Crystal  System  Functional  Remark  Result
InP (indium monophosphide)  C$_{P}$–Sn$_{In}$ pair, charge 0, C3v symmetry, local vibrational mode: the highest of 2, mainly a stretch of Sn-C  r2SCAN meta-GGA  -  harmonic frequency ω 534 cm^-1; ω$_{harm}$ (64-site cell, 1 k-point) 530 cm^-1; harmonic vibrational wavenumber after ¹²C → ¹³C isotopic substitution of the defect's C 514 cm^-1
Fe_6 cluster on monolayer MoTe$_{2}$  lowest form found, unreacted with the surface  rev-vdW-DF2  the same calculation in r2SCAN+rVV10 missed its lab check; a larger cell may hold a lower, longer shape; rests on an intact structure that is metastable against reacting with the surface  reaction energy for dissociation into adsorbed fragments of 4 and 2 atoms 1.83 eV; reaction energy for dissociation into adsorbed fragments of 3 and 3 atoms 0.86 eV